GGA-PBEsol predicts that the As$_{\mathrm{Ga}}^{0}$ defect (site 2 of 4) in In$_3$Ga$_4$P$_5$As$_2$ (Cm, no. 8) (simulation box of 28 atoms) has a calculated energy gap between occupied and unoccupied states of 0.153 eV. DFT-LDA predicts that the N$_{\mathrm{Se}}$ defect (next to 3 Mo) in MoWS$_2$Se$_2$ (P3m1, no. 156) (sublattice concentration 1/8) has a calculated energy gap between occupied and unoccupied states of 0.000 eV. HSEsol predicts that the V$_{\mathrm{Si}}^{0}$ defect (site 1 of 4) in C$_3$Si$_2$ (R3m, no. 160) (simulation box of 40 atoms) (remark: doubtful: the moment doesn't fit the electron count, so bands are partly filled on this k-mesh) has a calculated energy gap between occupied and unoccupied states of 0.000 eV, a net magnetic moment of the simulation cell (spin only) of 1.5 Bohr magnetons and a largest on-site spin moment of 0.139 Bohr magnetons. vdW-DF gives the Zn$_{\mathrm{Ga}}$ defect in CuAu-I ordered InGaAs$_2$ (sublattice concentration 1/8) a calculated energy gap between occupied and unoccupied states of 0.000 eV.